Simulation summary

orthorhombic Ga6PAs4Sb [Pmm2, no. 25], neutral gallium monovacancy (site 4 of 6), pure-element reservoirs, 24-atom supercell
functional: PBEsol
remark: doubtful
ΔEf: 2.93 eV

triclinic La6Ge2AsTe3 [P-1, no. 2], neutral native germanium interstitial, pure-element reservoirs, 36-atom supercell
functional: r2SCAN
ΔEf: 1.68 eV

monoclinic Ti8Al3 [C2/m, no. 12], neutral aluminum monovacancy (next to 12 Ti), supercell size: 33 atoms, chemical potential limit: Al-rich
functional: MACE-MPA-0 (machine-learned potential)
ΔEf: 3.26 eV

monoclinic ordered Ge0.5625Si0.4375 [Cm, no. 8], neutral germanium monovacancy (site 4 of 9), supercell size: 48 atoms, chemical potential limit: Si-rich
functional: PET-MAD-S 1.6 (machine-learned potential)
ΔEf: 3.08 eV

VW4Ge2Si8 [Fmm2], neutral W vacancy (next to 1 Ge and 9 Si), 45-atom cell, from the pure elements
functional: HSE06
remark: doubtful: it includes the strain energy of another functional's geometry
ΔEf: 3.70 eV

hexagonal MgLaSn [P63/mmc, no. 194], neutral tin antisite on the magnesium site, pure-element reservoirs, 36-atom supercell
functional: r2SCAN
remark: doubtful: it includes the strain energy of another functional's geometry
ΔEf: 0.14 eV

orthorhombic Ga3BP4 [Amm2, no. 38], neutral native boron interstitial, pure-element reservoirs, 32-atom supercell
functional: PET-OMat-S (machine-learned potential)
ΔEf: 1.25 eV

tetragonal Rh2AuIn [P4/mmm, no. 123], neutral rhodium monovacancy, pure-element reservoirs, 32-atom supercell
functional: r2SCAN
ΔEf: 0.10 eV

tetragonal Ti2Co3Al [P4/mmm, no. 123], neutral cobalt monovacancy (next to 4 Al and 4 Ti), pure-element reservoirs, 24-atom supercell
functional: LDA
remark: doubtful: it includes the strain energy of another functional's geometry
ΔEf: 1.71 eV

Mg4Pt2PdAg [R-3m], neutral Pd-on-Mg antisite (14-fold site), 32-atom cell, from the pure elements
functional: PBEsol
ΔEf: 0.97 eV

TiCoPdGa [I-4m2], neutral Co-on-Pd antisite, 32-atom cell, from the pure elements
functional: PBEsol
ΔEf: 0.22 eV

monoclinic Mg3Ga2GeO8 [Cm, no. 8], neutral oxygen monovacancy (site 8 of 8), pure-element reservoirs, 28-atom supercell
functional: HSE06
remark: doubtful: it includes the strain energy of another functional's geometry
ΔEf: 6.09 eV